* amorphous Ga-Zn mixed oxide with a molar Ga-to-Zn ratio of 5:1, O atom (neighbours Ga at 1.84 Å (which has 4 O), Ga at 1.87 Å (2 O), Ga at 1.89 Å (4 O); 2.82 Å from the defect) at an O vacancy holding one H (charge 0; as H on metal; the missing O was bonded to 3 Ga; nearest metals Ga at 1.6 Å, Ga at 1.8 Å, Ga at 2.3 Å, Ga at 3.4 Å and Ga at 3.5 Å): LAK on r2SCAN geometries (remark: not checked against measurements; a learned potential made the glass; this form is never the stable one in HSE06) ¹⁷O isotropic hyperfine coupling constant -49.3 MHz, smallest-magnitude principal value of the ¹⁷O hyperfine tensor -42.0 MHz, principal ¹⁷O HFCC (middle in magnitude) -42.5 MHz, ¹⁷O hyperfine principal value (largest in magnitude) -63.3 MHz
* initially bare α-Al2O3(0001), after adsorbing 15.3 HF per nm², 1.37 nm² cell: r2SCAN+rVV10 (remark: a rebuilt layer, which a real surface needn't reach) mean QTAIM (Bader) atomic charge of added F bonded to 2 Al -0.90 e, mean F-Al bond length for added F bonded to 2 Al 1.819 Å
* decomposition of adsorbed HN(CH3)2 to adsorbed N(CH3)2 and adsorbed H on the nitrogen-terminated (10-11) face of ε-TaN: rev-vdW-DF2 (remark: this method missed its lab check) reaction barrier measured from the adsorbed reactant 0.82 eV, saddle-point energy with respect to the gaseous reactant -1.10 eV
* Co(CO)3(NO) adsorbate on the clean (111) surface of iridium, coverage 0.98 per nm², reacted: split into CoC2NO3 (on Ir) and CO (on Ir), 1 Co-C bond opened: rev-vdW-DF2 (remark: the same calculation in r2SCAN+rVV10 missed its lab check; other products may be lower) reactive chemisorption energy, gas-phase reference (negative = exothermic) -3.44 eV
* MgCp2 adsorbed on Mo(110), with half a layer of O in threefold hollows (2×1), coverage 0.89 per nm², intact: rev-vdW-DF2 (remark: not checked against measurements; partly dissociated, with a bond stretched by over 18%) adsorption energy (negative if bound) -1.65 eV
* nitrogen substituting for oxygen in amorphous indium gallium oxide with In:Ga = 1:2, O site, first coordination shell in the undefected structure: 3 Ga at 1.87, 1.88, 2.04 Å: r²SCAN (remark: a learned potential made the glass; not checked against measurements, and a related check on crystals missed; the RPA puts such levels lower in energy; one site in one model) E_c − ε(+/-) 0.69 eV
* CH3N(CH3)CH2CHN(CH3)CH3/δ-Ni2Si(100) (Ni-terminated, axes b < a < c): r2SCAN+rVV10//rev-vdW-DF2 (remark: the same calculation in rev-vdW-DF2 missed its lab check) E_form (ref. CH4(g), NH3(g), H2(g)) 4.37 eV
* wurtzite GaN with In on 33.3% of the cation sites, (0001) film at +1% biaxial strain, one quasi-random Ga32In16N48 cell: r²SCAN (remark: not checked against measurements) squared thickness-mode coupling factor k_t² 3.3 %
* amorphous SiO2 with a methylated surface, used as a model of SiOCH, having 2.8 Si-CH3 and 1.4 OH per square nanometer, reaction O-H* + Ru(EtCp)2 → O-Ru(EtCp)* + EtCpH (Ru(EtCp)2 = bis(ethylcyclopentadienyl)ruthenium) at a full inhibitor layer of butylphosphonic acid (bound by BuPO3H2 + OH* → PC4H10O3* + H2O; 0.7 per nm²), 1.45 nm² of surface per supercell: rev-vdW-DF2//r2SCAN+rVV10 (remark: not checked against measurements; one patch of a glass that a learned potential made; the slab may have a lower form) E_TS relative to the separated reactants 1.75 eV, activation energy from the adsorbed state 2.57 eV, E_TS(inhibited) − E_TS(uninhibited), each at its best site 0.54 eV, reaction energy with the products still adsorbed, referenced to the separated reactants 0.95 eV, ΔE_rxn (separated reactants → separated products) 2.38 eV
* CO(ads) on I-precovered Rh(111) with an I areal density of 4.0 × 10^14 cm⁻², slab area 1.01 × 10⁻¹⁴ cm² per cell: optB88-vdW//rev-vdW-DF2 (remark: the same calculation in rev-vdW-DF2 missed its lab check on clean surfaces) adsorption energy E_ads (negative = bound) -1.86 eV, change in adsorption energy relative to the clean surface (positive = weaker binding) 0.14 eV
* amorphous InGaZnO4 of low density (5.53 g/cm³), O atom (bonded to 2 In and 1 Ga at 1.86 to 2.14 Å), defect-free, quenched sample 6: HSE06 on r2SCAN geometries (remark: such values missed their lab check; a learned potential made the glass) ¹⁷O NMR quadrupolar coupling parameter C_Q 4.87 MHz
* 4H-SiC (P63mc), P on C's site next to interstitial O, in its lowest form at each charge: DD-r2SCAN (remark: not checked against measurements) V_rel (q = -1, E_F = VBM) 22.0 Å3, relaxation volume for q = -1, E_F at the CBM 21.5 Å3, ∂E^f/∂ε_biax, (001) plane, tensile ε > 0, q = -1, E_F = VBM -540 meV/%, strain derivative of the defect formation energy for uniaxial stress along [100] (tensile strain positive), charge state -1, E_F at the VBM, minimum over defect orientations -220 meV/%, maximum strain derivative of the defect formation energy over orientations, uniaxial tension along [100], charge state -1, Fermi level at the VBM -206 meV/%